Simulation summary

- orthorhombic TaTi₃Si₄ in Pmmm, No. 47, tungsten substituting for tantalum (W_Ta), 1/4 substitution: LDA DOS within ~0.4 eV of EF 0.595 states/eV per atom
- triclinic AlIn₅N₂As₃Sb in P1, No. 1: GGA-PBE DOS within ~0.4 eV of EF 0.113 states/eV per atom